DFT results

With PBEsol + spin-orbit coupling, we obtain for GeSc4Te3 [Cmmm] an intrinsic resistivity at 300 K of 32 uOhm cm. With r2SCAN, we obtain for Al2Ho [Fd-3m] an intrinsic resistivity at 300 K of 33 uOhm cm. Calculations on Ni3CdN [Pm-3m] with r2SCAN yield an intrinsic resistivity at 300 K of 40 uOhm cm. Calculations on Hf2PSe2 [R-3m] with PBEsol + spin-orbit coupling yield an intrinsic resistivity at 300 K of 39 uOhm cm. Calculations on Te4TiZr [P2/m] with r2SCAN yield an intrinsic resistivity at 300 K of 150 uOhm cm. With r2SCAN, we obtain for MgRhY [Pnma] an intrinsic resistivity at 300 K of 25 uOhm cm. With PBEsol + spin-orbit coupling, we obtain for Sb2Sc3Te [Immm] an intrinsic resistivity at 300 K of 21 uOhm cm. With PBEsol, we obtain for MnN3Sr3 [P63/m] an intrinsic resistivity at 300 K of 190 uOhm cm. Calculations on Ni3Pt [I4/mmm] with PBEsol yield an intrinsic resistivity at 300 K of 4 uOhm cm. With PBEsol + spin-orbit coupling, we obtain for AuSn [Pnma] an intrinsic resistivity at 300 K of 18 uOhm cm. In the lab, AuSn (nickel arsenide structure, P63/mmc) shows a resistivity of 10 μΩ cm (298 K, approximate). With PBEsol, we obtain for inverse Heusler Fe2NiSi an intrinsic resistivity at 300 K of 11 uOhm cm. Calculations on MnNi5 [Cmmm] with PBEsol yield an intrinsic resistivity at 300 K of 6 uOhm cm. Calculations on MnP-type zirconium monotelluride with r2SCAN yield an intrinsic resistivity at 300 K of 81 uOhm cm. With r2SCAN, we obtain for Cu2La2Mg [P4/mbm] an intrinsic resistivity at 300 K of 79 uOhm cm. Calculations on SbSc2Se [Pmmn] with PBEsol + spin-orbit coupling yield an intrinsic resistivity at 300 K of 28 uOhm cm. With PBEsol + spin-orbit coupling, we obtain for TiTe4 [P4/mcc] an intrinsic resistivity at 300 K of 62 uOhm cm.